Calculated properties

Calculations on an O atom (bonded to 2 In and 1 Ga; to 2 In and 2 Ga without the defect; 3.84 Å from the defect) at interstitial H (charge -1; as a hydroxyl; nearest metals Ga at 2.4 Å, Ga at 2.4 Å, Zn at 2.5 Å, In at 3.1 Å and In at 3.2 Å) in a-InGaZnO4 obtained at a quenching rate of 3 K ps⁻¹ with LAK on r2SCAN geometries (remark: such values missed their lab check; a learned potential made the glass; metals trap two of the electrons, and in HSE06 such forms are almost never as stable as charge +1; includes a lasting rearrangement of the glass) yield a C_Q(¹⁷O) of -4.27 MHz.